When MgCa<sub>2</sub>S<sub>3</sub> (space group P-3m1) is calculated with PBEsol (remark: without LO-TO splitting), the highest phonon wavenumber at q = 0 (without LO–TO splitting) is 342 cm⁻¹.

We ran PBEsol on Zn<sub>2</sub>BeHgS<sub>2</sub>Se<sub>2</sub> (space group P2) (+4.5% shear strain between [001] and [010]) (remark: without LO-TO splitting) and found that its highest phonon wavenumber at q = 0 (without LO–TO splitting) is 485 cm⁻¹.

We ran rVV10 on ZrS<sub>2</sub>Br<sub>2</sub> (space group C2/m) (+2% biaxial strain in the (001) plane, other dimensions held) (remark: without LO-TO splitting) and found that its highest phonon wavenumber at q = 0 (without LO–TO splitting) is 514 cm⁻¹.

We ran MACE-MPA-0 (machine-learned potential) on VNi<sub>2</sub>AgS<sub>4</sub> (space group P-42m) (remark: without LO-TO splitting) and found that its highest phonon wavenumber at q = 0 (without LO–TO splitting) is 367 cm⁻¹.